crystal & case & functional & remark & minimum bond length from adsorbed-species carbon to surface molybdenum [angstrom] & minimum bond length from adsorbed-species hydrogen to surface molybdenum [angstrom] & longest C-H bond length in the adsorbate [angstrom] \\
\hline
CH$_3$-precovered Mo(321) (7.2 CH$_3$ per nm²) with adsorbed CH$_2$ & 1.11 nm² cell & rev-vdW-DF2 & the search may have missed a lower arrangement of the layer & 2.20 & 1.98 & 1.17 \\